First-principles data

crystal, symmetry, case, functional, remark, defect formation energy [eV]
SnGe7Se7Te, Pmm2, "neutral V_Ge defect (site 1 of 5), 32-atom cell, from the pure elements", optPBE-vdW, doubtful: it includes the strain energy of another functional's geometry, 0.8